Calculated properties

Cu$_2$RhPt in I4/mmm; WC+SOC; D(E) averaged from about 0.2 eV below to about 0.2 eV above E$_F$ 1.435 states/eV per atom; Fermi velocity averaged over the Fermi surface 2.408 10⁵ m/s
LuPdGe in P6$_3$mc; WC; D(E) averaged from about 0.2 eV below to about 0.2 eV above E$_F$ 0.532 states/eV per atom
TiNb$_2$Al in P4/mmm; PET-OMAD-S (machine-learned potential); shear modulus (VRH average) 23.05 GPa; Hill-averaged Young's modulus 65.22 GPa; second-order elastic constant C$_{11}$ 137.4 GPa; second-order elastic constant C$_{12}$ 133.2 GPa; second-order elastic constant C$_{13}$ 107.0 GPa; second-order elastic constant C$_{33}$ 181.0 GPa
fluorite-type LaH$_2$, +3% biaxial strain in the (001) plane, other dimensions held; r2SCAN meta-GGA (remark: without LO-TO splitting); highest Γ-point phonon frequency 905 cm⁻¹